At the HSE06 level, an N dangling bond (backed by three Ga) with added F near the interface of Si3N4 on the polar faces of Al0.25Ga0.75N (1.0 Å into the Al0.25Ga0.75N from interface 2, the N face, (000-1), of Al0.25Ga0.75N against Si3N4) (remark: one site in one model; the site was built around H, so may be tight; a lower structure may be missing; a nearby site is lower; a lower state of another sort isn't counted; not checked against measurements) shows a dissociation energy for release of a free F atom, defect charge q = 0 in both initial and final states of 2.02 eV and a fluorine binding energy referenced to the free atom (Fermi energy at the Al0.25Ga0.75N valence-band maximum, positive if favourable) of 2.02 eV.
At the HSE06 level, a dangling bond on twofold Si-coordinated N with F added near the Si3N4/Si(001) interface (0.4 Å into the a-Si3N4 from interface 1) (remark: one site in one model; the defect moves or rebonds away from this site; the site was built around H, so may be tight; a lower structure may be missing; its depth differs with its charge; not checked against measurements) shows a dissociation energy for release of a free F atom, defect charge q = 0 in both initial and final states of 0.63 eV, an E_bind (isolated F atom reference, EF = E_VBM(Si), > 0 if bound) of 0.34 eV, an energy gained on binding a free fluorine atom when the Fermi level lies at silicon mid-gap of 0.63 eV and a binding energy relative to an isolated F atom with the Fermi level at the Si conduction band minimum (positive = bound) of 0.09 eV.
According to HISS, C on Si's site with added F near the interface of nitrided SiO2 on the polar faces of 4H-SiC (5.8 Å into the 4H-SiC from interface 1 (4H-SiC Si face (0001), SiO2 nitrided)) (remark: one site in one model; not checked against measurements) has a dissociation energy for release of a free F atom, defect charge q = +1 in both initial and final states of 1.45 eV, a dissociation energy for release of a free F atom, defect charge q = 0 in both initial and final states of -0.60 eV, a dissociation energy for release of a free F atom, defect charge q = -1 in both initial and final states of 1.15 eV, an E_bind relative to an isolated F atom (Fermi energy at the 4H-SiC VBM, positive for exothermic binding) of 1.45 eV, a binding energy with respect to free atomic fluorine for a mid-gap Fermi level in 4H-SiC (positive means favourable) of -0.15 eV and an Eb vs. free F atom (EF = Ec of 4H-SiC, > 0 if bound) of 1.05 eV.
At the r2SCAN level, an N vacancy with added F near the interface of Al2SiO5 on GaN(0001) (0.8 Å into the GaN from interface 2, the N face, (000-1), of GaN against Al2SiO5) (remark: one site in one model; includes a wider rearrangement of the stack; its depth differs with its charge; not checked against measurements) shows a dissociation energy for release of a free F atom, defect charge q = 0 in both initial and final states of 5.36 eV and a F binding energy Eb (free-atom reference, positive if bound, EF at the GaN CBM) of 4.92 eV.
At the HISS level, the F-decorated V_O near the interface between the (100) face of orthorhombic Hf0.5Zr0.5O2 and amorphous SiO2 (within orthorhombic-phase Hf0.5Zr0.5O2 at a distance of 5.9 Å from interface 1) (remark: one site in one model; not checked against measurements) shows a dissociation energy for release of a free F atom, defect charge q = +1 in both initial and final states of 7.16 eV, a dissociation energy for release of a free F atom, defect charge q = 0 in both initial and final states of 5.97 eV, a binding energy (positive if bound) relative to a free F atom (Fermi level at the VBM of orthorhombic Hf0.5Zr0.5O2) of 2.92 eV, a binding energy (positive if bound) relative to a free F atom (Fermi level at mid-gap of orthorhombic Hf0.5Zr0.5O2) of 6.14 eV and a binding energy (positive if bound) relative to a free F atom (Fermi level at the CBM of orthorhombic Hf0.5Zr0.5O2) of 4.83 eV.
According to r2SCAN, the F-decorated V_O near the interface between HfO2 and GaN(0001) (0.8 Å inside the a-HfO2 layer, measured from interface 1 with the Ga-face (0001) of GaN) (remark: one site in one model; includes a wider rearrangement of the stack; a lower structure may be missing; not checked against measurements) has a fluorine binding energy referenced to the free atom (Fermi energy at the GaN valence-band maximum, positive if favourable) of 5.30 eV and a binding energy with respect to free atomic fluorine for a mid-gap Fermi level in GaN (positive means favourable) of 6.48 eV.
At the r2SCAN level, an O vacancy with added F near the interface of monoclinic HfO2(001) on amorphous SiO2 (2.0 Å into the amorphous SiO2 from interface 1) (remark: one site in one model; a nearby site is lower; a lower state of another sort isn't counted; not checked against measurements) shows a binding energy (positive if bound) relative to a free F atom (Fermi level at the CBM of monoclinic HfO2) of 6.94 eV.
At the HSE06+D3(BJ) level, an O vacancy with added F near the interface of amorphous HfO2 on monolayer WS2 (1.1 Å into the amorphous HfO2 from interface 1) (remark: one site in one model; not checked against measurements) shows a dissociation energy for release of a free F atom, defect charge q = +1 in both initial and final states of 7.14 eV.
At the r2SCAN level, a Si dangling bond (backed by three O) with added F near the interface of nitrided SiO2 on Si(110) (6.1 Å into the a-SiO2 from interface 1) (remark: one site in one model; the site was built around H, so may be tight; a lower structure may be missing; not checked against measurements) shows a dissociation energy for release of a free F atom, defect charge q = 0 in both initial and final states of 7.04 eV, an E_bind (isolated F atom reference, EF = E_VBM(Si), > 0 if bound) of 6.96 eV, an energy gained on binding a free fluorine atom when the Fermi level lies at silicon mid-gap of 7.04 eV and a binding energy relative to an isolated F atom with the Fermi level at the Si conduction band minimum (positive = bound) of 7.04 eV.
At the r2SCAN level, an O vacancy with added F near the interface of amorphous HfO2 on amorphous Al2O3 (1.9 Å into the amorphous HfO2 from interface 1) (remark: one site in one model; a nearby site is lower; a lower state of another sort isn't counted; not checked against measurements) shows a dissociation energy for release of a free F atom, defect charge q = +1 in both initial and final states of 7.31 eV.
According to HSE06, the F-decorated V_N near the interface between Al2O3 and GaN(0001) (d = 6.2 Å into GaN, interface 2: N-polar GaN(000-1)/Al2O3) (remark: one site in one model; not checked against measurements) has a dissociation energy for release of a free F atom, defect charge q = +2 in both initial and final states of 6.21 eV, a dissociation energy for release of a free F atom, defect charge q = +1 in both initial and final states of 3.71 eV, a dissociation energy for release of a free F atom, defect charge q = 0 in both initial and final states of 4.32 eV, a fluorine binding energy referenced to the free atom (Fermi energy at the GaN valence-band maximum, positive if favourable) of 5.78 eV, a binding energy with respect to free atomic fluorine for a mid-gap Fermi level in GaN (positive means favourable) of 4.96 eV and a F binding energy Eb (free-atom reference, positive if bound, EF at the GaN CBM) of 4.22 eV.
At the HSE06 level, N_O-F complex near the a-SiO2/a-InGaZnO4 interface (3.0 Å into the a-InGaZnO4 from interface 1) (remark: one site in one model; not checked against measurements) shows a detachment energy of fluorine as a free atom when the Fermi level lies at the conduction band edge of amorphous InGaZnO4 of 3.00 eV.
According to HSE06, V_O+F near the SiO2/Si0.75Ge0.25(001) interface, with the Si0.75Ge0.25 strained to Si (0.4 Å into the a-SiO2 from interface 1) (remark: one site in one model; not checked against measurements) has a dissociation energy for release of a free F atom, defect charge q = +1 in both initial and final states of 7.32 eV, a fluorine binding energy referenced to the free atom (Fermi energy at the Si0.75Ge0.25 valence-band maximum, positive if favourable) of 4.56 eV and a binding energy with respect to free atomic fluorine for a mid-gap Fermi level in Si0.75Ge0.25 (positive means favourable) of 4.10 eV.
According to HSE06, V_O + F near the interface of amorphous SiO2 on beta-Ga2O3(-201) (1.0 Å from interface 1 on the β-Ga2O3 side) (remark: one site in one model; not checked against measurements) has a dissociation energy for release of a free F atom, defect charge q = +1 in both initial and final states of 6.70 eV, a binding energy (positive if bound) relative to a free F atom (Fermi level at the VBM of β-Ga2O3) of 2.77 eV, a binding energy (positive if bound) relative to a free F atom (Fermi level at mid-gap of β-Ga2O3) of 4.87 eV and a binding energy (positive if bound) relative to a free F atom (Fermi level at the CBM of β-Ga2O3) of 5.92 eV.
At the r2SCAN level, the F-decorated V_O near the interface between Al2O3 and Al0.25Ga0.75N(0001) (1.1 Å inside the a-Al2O3 layer, measured from interface 2 with the N-face (000-1) of Al0.25Ga0.75N) (remark: one site in one model; the defect moves or rebonds away from this site; not checked against measurements) shows a dissociation energy for release of a free F atom, defect charge q = +1 in both initial and final states of 7.24 eV, a binding energy with respect to free atomic fluorine for a mid-gap Fermi level in Al0.25Ga0.75N (positive means favourable) of 6.75 eV and a F binding energy Eb (free-atom reference, positive if bound, EF at the Al0.25Ga0.75N CBM) of 5.31 eV.
At the HISS level, oxygen-vacancy–fluorine complex near the interface of an amorphous ZrO2 film on amorphous Al2O3 (0.1 Å into the a-Al2O3 from interface 1) (remark: one site in one model; not checked against measurements) shows a dissociation energy for release of a free F atom, defect charge q = -1 in both initial and final states of 6.37 eV and a detachment energy of fluorine as a free atom when the Fermi level lies at the conduction band edge of amorphous ZrO2 of 6.34 eV.